AlB2 (space group P6/mmm, no. 191), at a temperature of 600 K; r²SCAN; median group velocity of heat-carrying phonons along the direction of lowest thermal conductivity: 7.1 km/s; median τ of heat-carrying phonons along the direction of lowest κ: 1.7 ps
NaSnN (space group P63mc), at 300 K; r2SCAN+rVV10; median group velocity of heat-carrying phonons along the direction of lowest thermal conductivity: 2.5 km/s; median τ of heat-carrying phonons along the direction of lowest κ: 29 ps
ScSiTe3 (space group P-31m, no. 162), at a temperature of 300 K; r2SCAN+rVV10; v_median of heat carriers along the axis of largest κ: 1.7 km/s; median relaxation time of heat-carrying phonons along the highest-κ direction: 28 ps
CaHfWO6 (space group P-31c, no. 163), at a temperature of 300 K; r²SCAN; median group velocity of heat-carrying phonons along the direction of lowest thermal conductivity: 1.5 km/s; median τ of heat-carrying phonons along the direction of lowest κ: 13 ps